1. orthorhombic In2Ga3As2Sb3(100) slab (Imm2), 8.6 Å thick: HSE (remark: doubtful: it includes the strain energy of another functional's geometry) surface energy γ 0.48 J/m^2
2. rhombohedral YZrTiNi9 (R3m): HSE average DOS within approximately ±0.4 eV of the Fermi level 0.634 states/eV per atom, energy of mixing ΔE_mix (reference states: YZr2Ni9 and YTi2Ni9, both in space group R-3m) -1.609 meV atom⁻¹
3. trigonal In4P2AsSb (P3m1), Zn atom occupying an In lattice site (next to 3 P and 1 Sb), on 1 of 16 sublattice sites: r²SCAN (remark: doubtful: the moment doesn't fit the electron count, so bands are partly filled on this k-mesh) net spin magnetic moment per cell 0.556 μ_B, largest atomic spin magnetic moment 0.079 μ_B
4. triclinic RbGaF3 (P-1): SCAN+rVV10 calculated smallest direct gap 5.562 eV
5. monoclinic Ti2Pt3Se10 (C2/m), two-dimensional crystal, 1-layer slab: rVV10 IP 5.27 eV
6. wolframite-type ScNbO4(110) slab (P2/c), 3.7 Å thick: GGA-PBEsol CBM depth below vacuum 3.68 eV
7. Zn2Mo3O8 (P63mc): r²SCAN (remark: doubtful: this method may have relaxed the cell to another structure than the given one) average DOS within approximately ±0.4 eV of the Fermi level 0.054 states/eV per atom
8. orthorhombic NbPt2 (Immm), Pb atom occupying a Nb lattice site, on 1 of 9 sublattice sites: r2SCAN+SOC average DOS within approximately ±0.4 eV of the Fermi level 0.587 states/eV per atom